First-principles data

crystal  space group  case  method  remark  ΔE$_{sub}$ [eV]
MgCd2ZnTe4  Pm  Al substituting for Zn, 1 in 4  DFT-LDA  doubtful: it includes the strain energy of another functional's geometry  0.6
Au$_{6}$LaSi$_{2}$  P4/mmm  In substituting for Si (In$_\text{Si}$), 1 in 8  HSE06 hybrid DFT  -  0.4